DFT results

Within PBEsol, a (010)-oriented Ge2BiSbTe5 surface (Cm) (slab thickness = 12.1 Å) is found to have an average nearest-neighbour interatomic distance of 2.814 Å, a slab thickness between the outermost nuclei of 9.873 Å and a minimum atomic pair distance r_min of 2.726 Å.